RPBE ΔSCF on r2SCAN+rVV10 geometries run on adsorbate-free Co(0001), surface Co atom (bonded to 9 Co, and to Cl of the adsorbate; level with the adsorbate-free surface's top heavy atom; one of 3 alike) beside reacted MoO2Cl2 (split into ClMoO2 (on Co) and Cl (on Co)), coverage = 1.19/nm2 (remark: its lab check passed, but had no case like this; its calibration, in a metal, may not carry over; other products may be lower; about the mean of a spin-split line) finished: core-level Co 2p3/2 binding energy (from the Fermi level, calibrated to one measured line) = 778.09 eV
RPBE ΔSCF on r2SCAN+rVV10 geometries run on bare CoSi2(111), ending in a Si-Co-Si trilayer, surface Co atom (bonded to 7 Si, and to 2 C of the adsorbate; 0.2 Å below the adsorbate-free surface's top heavy atom) beside intact adsorbed hexafluoroacetylacetone (enol), coverage 0.91 per nm² (remark: its lab check passed, but had no case like this; its calibration, in a metal, may not carry over) finished: core-level Co 2p3/2 binding energy (from the Fermi level, calibrated to one measured line) = 778.74 eV